Computed values

Crystal  System  Functional  Remark  log₁₀ of the uptake selectivity ratio, oxidized Mo over SiO2, at 150 °C  log₁₀ of the uptake selectivity ratio, oxidized Mo over SiO2, at 250 °C  log₁₀ of the uptake selectivity ratio, oxidized Mo over SiO2, at 350 °C
amorphous MoO3 surface (4.1 OH nm⁻²) representing the native oxide on Mo relative to the amorphous SiO2 surface (4.1 OH nm⁻²)  initial uptake of HfCl4 after the inhibitor trimethoxy(propyl)silane (100 Pa; a layer with a one-molecule gap in each cell wherever it stays), 10 Pa precursor partial pressure  transition-state theory on HSE06-D3(BJ)//r2SCAN+rVV10 (no better than guessing on published processes)  r2SCAN+rVV10 missed its lab check on sticking probabilities; first steps on ideal surfaces, not a film's selectivity; one patch of a glass that a learned potential made; the slab has a lower form; this approach missed its lab check on selectivity; uptake on oxidised Mo is rough  -0.2  -0.4  -0.7